First-principles data

1. rhombohedral InAlN2 (indium aluminum nitride) in #166, 3 GPa: PBEsol lowest q = 0 optical phonon frequency ν_opt (minus sign if imaginary) 190.2 cm^-1, κL perpendicular to c at 300 K 14.51 W/(m·K)
2. rhombohedral W-Pd compound WPd4 in #166: PET-OMat-S (machine-learned potential) lowest q = 0 optical phonon frequency ν_opt (minus sign if imaginary) 49.76 cm^-1
3. NiPtAl2 in P4/mmm, +1.6% uniaxial strain along [001], other dimensions held: SevenNet-l3i5 (machine-learned potential) (remark: doubtful: it relaxed to a cell whose proportions differ from the given one's by over 8%) lowest q = 0 optical phonon frequency ν_opt (minus sign if imaginary) -33.42 cm^-1
4. orthorhombic tantalum pentoxide in #43, in the unit cell of V2O5: r2SCAN lowest q = 0 optical phonon frequency ν_opt (minus sign if imaginary) 71.29 cm^-1, orientationally averaged electronic relative permittivity εr,∞ 3.582, n_avg (long-wavelength limit, mean over directions) 1.893; vs experiment: unstrained Ta2O5 (phase not stated): electronic permittivity = 4.84 (refractive index squared), refractive index = 2.28 (at 400 nm)
5. L10 CoPt, +1.2% [110] uniaxial strain: PBEsol lowest q = 0 optical phonon frequency ν_opt (minus sign if imaginary) 155.3 cm^-1
6. monoclinic CdHgSeTe in #6, -0.8% [001] uniaxial strain: N12 lowest q = 0 optical phonon frequency ν_opt (minus sign if imaginary) 22.23 cm^-1
7. CdHg5S2Te4 in P3m1: PBEsol lowest q = 0 optical phonon frequency ν_opt (minus sign if imaginary) 13.74 cm^-1
8. NiCuSb2 in P-3m1: PBEsol lowest q = 0 optical phonon frequency ν_opt (minus sign if imaginary) 116.9 cm^-1
9. orthorhombic Mo2AsP in #26: PBEsol lowest q = 0 optical phonon frequency ν_opt (minus sign if imaginary) 140.5 cm^-1, λe-ph 0.434, mean free path le of conduction electrons at 300 K 3.803 nm
10. orthorhombic Ga3AlAs2Sb2 in #25, under biaxial strain of +0.8% in the (100) plane: PBEsol lowest q = 0 optical phonon frequency ν_opt (minus sign if imaginary) 49.49 cm^-1
11. orthorhombic MgCd2Te3 (magnesium cadmium telluride) in #36, -1.5% [001] uniaxial strain: r2SCAN lowest q = 0 optical phonon frequency ν_opt (minus sign if imaginary) 30.35 cm^-1, orientationally averaged electronic relative permittivity εr,∞ 6.344, n_avg (long-wavelength limit, mean over directions) 2.519
12. hexagonal Zn-In-Al compound Zn3InAl in #186: PET-OMat-S (machine-learned potential) lowest q = 0 optical phonon frequency ν_opt (minus sign if imaginary) 15.88 cm^-1
13. InGa3Al4P8 in R3m: MACE-MPA-0 (machine-learned potential) lowest q = 0 optical phonon frequency ν_opt (minus sign if imaginary) 37.67 cm^-1
14. tetragonal CuSc3As2Te2 in #115: PBEsol lowest q = 0 optical phonon frequency ν_opt (minus sign if imaginary) 24.07 cm^-1
15. orthorhombic Cd5Hg2S6Se in #44, +1% [100] uniaxial strain: HSE06 lowest q = 0 optical phonon frequency ν_opt (minus sign if imaginary) 24.46 cm^-1
16. 1T-silicon ditelluride: HSE06+D3(BJ) lowest q = 0 optical phonon frequency ν_opt (minus sign if imaginary) 89.77 cm^-1